Formula & Symmetry & Theory & ωp [eV] & rms electron group velocity at EF [×10⁵ m/s] & Lowest plasma frequency ωp [eV] & Maximum Drude plasma frequency [eV] & Figure of merit ρλ along the optimal transport axis [×10⁻¹⁶ Ω m²] & Spin polarization P of the electric current [%] \\
\hline
monoclinic I4 Pu1 Sr1 & C2/m, no. 12 & r2SCAN+rVV10 & 0.29 & 1.60 & 0.13 & 0.44 & 590 & 100 \\